Relaxed structures from a DFT study of these cases:
- Hf in place of one Si atom in the top plane of the Si/Ti-terminated TiSi(210) surface; axes b < c < a
- Hf in place of one Si atom 0.7 Å below the Si/Ti-terminated TiSi(210) surface; axes b < c < a
- Hf in place of one Si atom 3.4 Å below the Si/Ti-terminated TiSi(210) surface; axes b < c < a
- Hf in place of one Si atom 5.0 Å below the Si/Ti-terminated TiSi(210) surface; axes b < c < a

They can include metastable forms, forms that only their symmetry keeps from distorting, and reference structures, such as a clean host or a free molecule. Many lattices were held, and may come from another functional. Learned potentials proposed many of the starting structures, and made any amorphous part.

A slab (1 Hf, 39 Si and 40 Ti atoms), relaxed in rev-vdW-DF2 with the first 24 atoms held:
80
Lattice="10.9641 0 0 -4.5495 8.8918 0 0 0 24" pbc="T T F"
Si 2.249 3.132 5.5
Si 7.063 4.437 5.5
Si -0.026 7.578 5.5
Si 4.788 8.883 5.5
Ti 0.701 1.08 5.642
Ti 4.493 4.382 5.642
Ti -1.574 5.526 5.642
Ti 2.218 8.828 5.642
Ti 3.853 1.25 6.136
Ti 8.75 2.393 6.136
Ti 1.578 5.696 6.136
Ti 6.475 6.839 6.136
Si 6.18 2.338 6.278
Si 0.03 3.644 6.278
Si 3.905 6.785 6.278
Si -2.245 8.089 6.278
Si -0.157 1.901 7.926
Si 4.657 3.206 7.926
Si -2.432 6.347 7.926
Si 2.382 7.652 7.926
Ti 2.087 3.151 8.068
Ti 6.984 4.295 8.068
Ti -0.188 7.597 8.068
Ti 4.709 8.741 8.068
Ti 1.442 0.029 8.575
Ti 6.348 1.153 8.588
Ti -0.831 4.477 8.569
Ti 4.076 5.597 8.576
Si 3.769 1.111 8.694
Si 8.591 2.406 8.695
Si 1.497 5.559 8.697
Si 6.316 6.853 8.699
Si 8.399 0.683 10.367
Si 2.265 1.973 10.367
Si 6.134 5.124 10.364
Si -0.009 6.423 10.365
Ti -0.313 1.914 10.494
Ti 4.584 3.066 10.488
Ti -2.587 6.366 10.488
Ti 2.31 7.518 10.496
Ti 7.754 3.247 10.959
Ti 1.688 4.385 10.969
Ti 5.467 7.688 10.974
Ti -0.592 8.833 10.966
Si -0.88 4.321 11.13
Si 3.923 5.637 11.148
Si -3.164 8.765 11.14
Si 6.191 1.217 11.192
Si -2.406 5.214 12.748
Si -0.139 0.764 12.76
Si 3.764 3.86 12.762
Si 1.478 8.319 12.76
Ti -0.073 6.255 12.95
Ti 8.245 0.704 12.96
Ti 2.189 1.808 12.956
Ti 5.97 5.162 12.956
Ti -0.726 3.157 13.421
Ti 3.063 6.437 13.439
Ti -3.014 7.593 13.436
Si 7.648 3.15 13.51
Si 1.551 4.338 13.533
Si 5.357 7.596 13.55
Si -0.729 8.773 13.529
Ti 5.335 1.978 13.626
Ti -0.185 0.636 15.268
Ti 3.607 3.907 15.27
Si 6.197 3.904 15.348
Ti -2.466 5.094 15.255
Ti 1.331 8.363 15.265
Si 1.319 2.741 15.457
Si -0.952 7.175 15.451
Si 3.931 8.351 15.471
Ti 2.991 0.844 15.646
Ti 7.852 1.904 15.655
Ti 0.68 5.275 15.672
Ti 5.619 6.348 15.693
Si -0.927 3.184 16.095
Si 2.982 6.275 16.118
Si -3.189 7.637 16.113
Hf 5.288 1.882 16.706

A slab (1 Hf, 39 Si and 40 Ti atoms), relaxed in rev-vdW-DF2 with the first 24 atoms held:
80
Lattice="10.9641 0 0 -4.5495 8.8918 0 0 0 24" pbc="T T F"
Si 2.249 3.132 5.5
Si 7.063 4.437 5.5
Si -0.026 7.578 5.5
Si 4.788 8.883 5.5
Ti 0.701 1.08 5.642
Ti 4.493 4.382 5.642
Ti -1.574 5.526 5.642
Ti 2.218 8.828 5.642
Ti 3.853 1.25 6.136
Ti 8.75 2.393 6.136
Ti 1.578 5.696 6.136
Ti 6.475 6.839 6.136
Si 6.18 2.338 6.278
Si 0.03 3.644 6.278
Si 3.905 6.785 6.278
Si -2.245 8.089 6.278
Si -0.157 1.901 7.926
Si 4.657 3.206 7.926
Si -2.432 6.347 7.926
Si 2.382 7.652 7.926
Ti 2.087 3.151 8.068
Ti 6.984 4.295 8.068
Ti -0.188 7.597 8.068
Ti 4.709 8.741 8.068
Ti 1.443 0.029 8.577
Ti 6.353 1.152 8.571
Ti -0.832 4.477 8.579
Ti 4.075 5.597 8.57
Si 3.773 1.108 8.704
Si 8.592 2.41 8.699
Si 1.492 5.561 8.694
Si 6.317 6.854 8.698
Si 8.412 0.682 10.363
Si 2.265 1.973 10.368
Si 6.136 5.126 10.364
Si -0.006 6.429 10.381
Ti -0.311 1.928 10.494
Ti 4.584 3.069 10.489
Ti -2.585 6.367 10.496
Ti 2.319 7.515 10.482
Ti 7.753 3.251 10.977
Ti 1.687 4.383 10.955
Ti 5.474 7.689 10.975
Ti -0.6 8.835 11.002
Si 6.197 1.201 11.138
Si -0.884 4.334 11.15
Si 3.923 5.64 11.137
Si -3.157 8.763 11.15
Si -0.134 0.768 12.747
Si 1.481 8.332 12.732
Si 3.756 3.879 12.752
Si -2.407 5.237 12.777
Ti 8.246 0.732 12.955
Ti 2.213 1.803 12.96
Ti 5.962 5.175 12.954
Ti -0.076 6.27 13.006
Ti 5.344 2.007 13.438
Ti -0.739 3.147 13.427
Ti 3.063 6.447 13.429
Si 7.635 3.176 13.541
Si 1.549 4.33 13.501
Ti -3.019 7.624 13.474
Si 5.354 7.612 13.544
Si -0.716 8.726 13.629
Ti 1.441 8.462 15.216
Ti -0.253 0.693 15.25
Ti 3.605 3.937 15.263
Ti -2.454 5.136 15.29
Si 1.305 2.735 15.412
Si 6.204 3.939 15.433
Si 3.939 8.386 15.436
Ti 0.728 5.226 15.634
Ti 2.914 0.841 15.701
Ti 7.888 1.931 15.681
Ti 5.549 6.347 15.69
Hf -0.857 7.254 15.983
Si 5.251 1.861 16.126
Si -0.926 3.215 16.111
Si 2.963 6.316 16.11
Si -3.36 7.702 16.13

A slab (1 Hf, 39 Si and 40 Ti atoms), relaxed in rev-vdW-DF2 with the first 24 atoms held:
80
Lattice="10.9641 0 0 -4.5495 8.8918 0 0 0 24" pbc="T T F"
Si 2.249 3.132 5.5
Si 7.063 4.437 5.5
Si -0.026 7.578 5.5
Si 4.788 8.883 5.5
Ti 0.701 1.08 5.642
Ti 4.493 4.382 5.642
Ti -1.574 5.526 5.642
Ti 2.218 8.828 5.642
Ti 3.853 1.25 6.136
Ti 8.75 2.393 6.136
Ti 1.578 5.696 6.136
Ti 6.475 6.839 6.136
Si 6.18 2.338 6.278
Si 0.03 3.644 6.278
Si 3.905 6.785 6.278
Si -2.245 8.089 6.278
Si -0.157 1.901 7.926
Si 4.657 3.206 7.926
Si -2.432 6.347 7.926
Si 2.382 7.652 7.926
Ti 2.087 3.151 8.068
Ti 6.984 4.295 8.068
Ti -0.188 7.597 8.068
Ti 4.709 8.741 8.068
Ti 1.433 0.025 8.584
Ti 6.35 1.151 8.578
Ti -0.82 4.475 8.575
Ti 4.081 5.591 8.574
Si 3.769 1.112 8.701
Si 8.589 2.413 8.711
Si 1.507 5.56 8.685
Si 6.314 6.836 8.718
Si 0.005 6.414 10.335
Si 8.407 0.685 10.384
Si 2.254 1.964 10.365
Ti -2.545 6.384 10.42
Ti -0.317 1.941 10.483
Ti 4.582 3.075 10.488
Si 6.194 5.117 10.45
Ti 2.317 7.516 10.494
Ti 1.681 4.376 10.949
Ti 7.769 3.227 11.029
Ti 5.46 7.684 10.988
Ti -0.601 8.823 10.978
Si 3.928 5.62 11.143
Si 6.183 1.214 11.151
Si -0.897 4.354 11.177
Si -3.192 8.771 11.163
Si -0.239 0.808 12.744
Si 3.695 3.829 12.752
Si 1.477 8.371 12.76
Ti 0.135 6.285 12.872
Ti 8.188 0.727 12.992
Ti 2.145 1.782 12.954
Hf -2.422 5.492 13.002
Ti 5.827 5.093 13.05
Ti 3.003 6.418 13.43
Ti 5.295 1.982 13.481
Ti -0.805 3.15 13.47
Si 1.516 4.275 13.533
Si 5.274 7.595 13.543
Si -0.745 8.775 13.539
Si 7.574 3.17 13.644
Ti -3.16 7.901 13.604
Ti -0.265 0.593 15.275
Ti 3.534 3.848 15.274
Si -1.1 7.07 15.296
Ti 1.248 8.279 15.266
Si 1.258 2.678 15.455
Si 3.84 8.306 15.45
Si 6.081 3.829 15.555
Ti 8.342 4.954 15.612
Ti 0.568 5.215 15.625
Ti 2.877 0.751 15.708
Ti 5.567 6.323 15.676
Ti 7.789 1.843 15.757
Si 2.891 6.215 16.09
Si 5.163 1.743 16.159
Si -0.97 3.094 16.177
Si -3.275 7.636 16.261

A slab (1 Hf, 39 Si and 40 Ti atoms), relaxed in rev-vdW-DF2 with the first 24 atoms held:
80
Lattice="10.9641 0 0 -4.5495 8.8918 0 0 0 24" pbc="T T F"
Si 2.249 3.132 5.5
Si 7.063 4.437 5.5
Si -0.026 7.578 5.5
Si 4.788 8.883 5.5
Ti 0.701 1.08 5.642
Ti 4.493 4.382 5.642
Ti -1.574 5.526 5.642
Ti 2.218 8.828 5.642
Ti 3.853 1.25 6.136
Ti 8.75 2.393 6.136
Ti 1.578 5.696 6.136
Ti 6.475 6.839 6.136
Si 6.18 2.338 6.278
Si 0.03 3.644 6.278
Si 3.905 6.785 6.278
Si -2.245 8.089 6.278
Si -0.157 1.901 7.926
Si 4.657 3.206 7.926
Si -2.432 6.347 7.926
Si 2.382 7.652 7.926
Ti 2.087 3.151 8.068
Ti 6.984 4.295 8.068
Ti -0.188 7.597 8.068
Ti 4.709 8.741 8.068
Ti 1.442 0.031 8.563
Ti 6.35 1.148 8.562
Ti -0.834 4.468 8.628
Ti 4.074 5.597 8.561
Si 3.771 1.114 8.693
Si 8.592 2.41 8.684
Si 1.488 5.558 8.695
Si 6.324 6.852 8.696
Si 8.421 0.688 10.343
Si 2.263 1.985 10.36
Si 6.148 5.129 10.365
Si -0.022 6.421 10.364
Ti -0.316 1.982 10.497
Ti 4.586 3.069 10.477
Ti 2.312 7.522 10.483
Ti -2.593 6.351 10.584
Ti 7.751 3.257 10.927
Ti 1.663 4.388 10.962
Ti 5.474 7.682 10.956
Ti -0.58 8.844 10.973
Si 6.21 1.206 11.121
Si 3.922 5.635 11.118
Si -3.15 8.774 11.111
Si -0.966 4.427 11.334
Si -0.139 0.727 12.7
Si 3.742 3.886 12.733
Si 1.509 8.377 12.75
Ti 8.268 0.634 12.909
Ti 5.944 5.123 12.914
Ti 0.087 6.351 12.91
Ti 2.198 1.816 12.958
Ti 5.323 2.014 13.428
Ti -0.673 3.019 13.423
Si 7.622 2.99 13.375
Ti 3.071 6.459 13.412
Si 1.56 4.343 13.525
Si 5.383 7.569 13.516
Ti -3.012 7.768 13.479
Si -0.688 8.823 13.545
Hf -2.267 5.232 13.858
Ti -0.176 0.693 15.222
Ti 3.719 3.943 15.238
Ti 1.359 8.368 15.262
Si 6.431 4.015 15.386
Si -0.985 7.183 15.401
Si 3.954 8.375 15.431
Si 1.374 2.788 15.455
Ti 7.963 1.939 15.6
Ti 0.683 5.336 15.62
Ti 3.027 0.891 15.699
Ti 5.704 6.395 15.66
Si 5.357 1.887 16.082
Si -0.925 3.3 16.082
Si 3.034 6.283 16.086
Si -3.19 7.796 16.235
Ti -2.516 5.283 16.647

A slab (1 Hf, 39 Si and 40 Ti atoms), relaxed in rev-vdW-DF2 with the first 24 atoms held:
80
Lattice="10.9641 0 0 -4.5495 8.8918 0 0 0 24" pbc="T T F"
Si 2.249 3.132 5.5
Si 7.063 4.437 5.5
Si -0.026 7.578 5.5
Si 4.788 8.883 5.5
Ti 0.701 1.08 5.642
Ti 4.493 4.382 5.642
Ti -1.574 5.526 5.642
Ti 2.218 8.828 5.642
Ti 3.853 1.25 6.136
Ti 8.75 2.393 6.136
Ti 1.578 5.696 6.136
Ti 6.475 6.839 6.136
Si 6.18 2.338 6.278
Si 0.03 3.644 6.278
Si 3.905 6.785 6.278
Si -2.245 8.089 6.278
Si -0.157 1.901 7.926
Si 4.657 3.206 7.926
Si -2.432 6.347 7.926
Si 2.382 7.652 7.926
Ti 2.087 3.151 8.068
Ti 6.984 4.295 8.068
Ti -0.188 7.597 8.068
Ti 4.709 8.741 8.068
Ti 1.467 0.033 8.586
Ti 6.355 1.16 8.6
Ti -0.823 4.474 8.579
Ti 4.079 5.606 8.601
Si 3.78 1.124 8.712
Si 8.596 2.412 8.713
Si 1.51 5.567 8.747
Si 6.332 6.842 8.662
Si 8.392 0.668 10.38
Si 2.27 1.982 10.389
Si 6.055 5.158 10.385
Si -0.089 6.384 10.371
Ti 2.041 7.701 10.359
Ti -0.309 1.892 10.514
Ti 4.556 3.107 10.53
Ti -2.615 6.35 10.502
Ti 5.686 7.818 10.865
Ti 7.735 3.257 10.977
Ti 1.648 4.356 11.033
Ti -0.552 8.831 10.999
Si 6.185 1.252 11.208
Si -0.902 4.284 11.166
Si -3.065 8.782 11.186
Hf 3.806 6.129 11.448
Si -0.138 0.711 12.787
Si 3.716 3.87 12.813
Si -2.427 5.183 12.781
Si 1.494 8.263 12.799
Ti 8.234 0.652 12.971
Ti 2.19 1.779 13.015
Ti 5.96 5.085 13.002
Ti -0.081 6.212 12.987
Ti 5.308 1.96 13.513
Ti -0.765 3.094 13.475
Si 5.263 7.489 13.473
Ti -3.033 7.567 13.474
Si 7.615 3.1 13.558
Si 1.499 4.246 13.621
Si -0.73 8.743 13.584
Ti 2.91 6.342 13.896
Ti -0.236 0.559 15.292
Ti -2.488 5.027 15.295
Ti 1.314 8.313 15.336
Ti 3.564 3.847 15.378
Si 1.28 2.65 15.507
Si 6.167 3.873 15.487
Si -0.968 7.111 15.48
Si 3.899 8.302 15.539
Ti 2.942 0.771 15.733
Ti 7.857 1.858 15.708
Ti 5.584 6.329 15.721
Ti 0.683 5.214 15.774
Si -3.209 7.578 16.131
Si 5.241 1.783 16.173
Si -0.956 3.127 16.15
Si 2.984 6.211 16.426
